Calculated properties

Q: What does HSE06 on r²SCAN geometries give for an O atom (bonded to 2 In, 1 Ga and 1 Zn; to 2 In and 1 Ga without the defect; 3.14 Å from the defect) at interstitial H (charge -1; as H on metal; nearest metals Zn at 1.6 Å, Ga at 1.8 Å, In at 3.1 Å, Ga at 3.2 Å and Ga at 3.2 Å) in non-crystalline In–Ga–Zn oxide with [In]:[Ga]:[Zn] = 1:2:1 (remark: such values missed their lab check; a learned potential made the glass; usually not the lowest form at this charge; the sign means little, as η is near 1)?
A: The quadrupole coupling C_Q of ¹⁷O is -3.50 MHz.

Q: What does harmonic transition-state theory on RPBE//rev-vdW-DF2 give for CH₂CH* → CH₂* + CH* on Cu(111)?
A: The log10 of the forward rate constant in s⁻¹ (200 °C) is -4.9, the log10 of the forward rate constant in s⁻¹ (300 °C) is -1.9, the log10 of the forward rate constant in s⁻¹ (400 °C) is 0.3 and the log10 of the backward rate constant in s⁻¹ (300 °C, per site at unit coverages) is 10.5.

Task: estimate the r²SCAN+rVV10 result for the reaction GeH4(g) → GeH3* + H* (dissociative adsorption) at neighbouring atoms of two dimers in one row (bare Si and bare Si) on otherwise H-saturated Si(001)(2×1) (A = 2.36 nm² per surface cell).
Answer: length of the new Ge-Si bond in the product 2.37 Å and length of the new H-Si bond in the product 1.49 Å

Q: What does r2SCAN give for an O atom (bonded to 3 Ga; 3.30 Å from the defect) at interstitial H (charge +1; as a hydroxyl; nearest metals Ga at 2.5 Å, Ga at 2.5 Å, Ga at 2.7 Å, Ga at 3.3 Å and Ga at 3.5 Å) in amorphous oxide of In and Ga in the atomic ratio 1:2 (remark: such values missed their lab check; a learned potential made the glass)?
A: The quadrupole coupling C_Q of ¹⁷O is -6.10 MHz and the field-gradient asymmetry η is 0.78.

Q: What does r²SCAN + transition-state theory with a kT/h prefactor give for an AsGaIn≡As• centre near the interface of Al₂O₃ on As-terminated In₀.₅Ga₀.₅As(001) (1.3 Å into the In0.5Ga0.5As from interface 1, the upper As-terminated (001) face of In0.5Ga0.5As against Al2O3, total charge 0, reaction: As• + H2 → As-H + H) (remark: one path at one site in one model; the released atom ends up bonded, not free; the reactants have a lower arrangement; not checked against measurements)?
A: The log10 of the zero-point-corrected forward rate per second (at 125 °C) is 2.6 and the log10 of the zero-point-corrected forward rate per second (at 400 °C) is 7.0.

Q: What does optB88-vdW//rev-vdW-DF2 give for Al(CH₃CH(CH₂)CH₃)Br₂/Al₃Ta(110) (Al-terminated) (remark: the same calculation in rev-vdW-DF2 missed its lab check)?
A: The adsorption energy (negative if bound) is -2.25 eV and the formation energy (against Al(s), HBr(g), CH4(g) and H2(g)) is -2.10 eV.

Q: What does transition-state theory on rev-vdW-DF2//r²SCAN+rVV10 give for the reaction Ru(C5H5)* + H2 → RuH* + CpH on amorphous SiO2 with 4.1 OH per nm², carrying the product of O-H* + RuCp2 → O-Ru(C5H5)* + CpH (at a gas pressure of 10 Pa, in a 1.45 nm² simulation cell) (remark: not checked against measurements; a lower path may exist; a structure isn't fully relaxed; one patch of a glass that a learned potential made; the precursor's own reaction is doubtful; the slab has a lower form)?
A: The Arrhenius activation energy of the reaction from the adsorbed state (250 °C) is 1.32 eV, the log10 of the rate constant of the reaction from the adsorbed state in s⁻¹ (250 °C) is -0.3, the log10 of the reverse rate constant in s⁻¹ (250 °C) is 5.4 and the log10 of the forward rate per site in s⁻¹, ignoring the reverse reaction (250 °C) is -8.2.

Q: What does LAK on r²SCAN geometries give for a Ga atom (bonded to 4 O; 3.74 Å from the defect) at interstitial H (charge -1; as a hydroxyl; nearest metals Ga at 2.6 Å, Ga at 2.6 Å, Zn at 3.1 Å, Zn at 3.1 Å and Zn at 3.2 Å) in amorphous InGaZnO4 (cooled at 3 K/ps) (remark: such values missed their lab check; a learned potential made the glass; metals trap two of the electrons, and in HSE06 such forms are almost never as stable as charge +1; includes a lasting rearrangement of the glass)?
A: The quadrupole coupling C_Q of ⁷¹Ga is 11.9 MHz.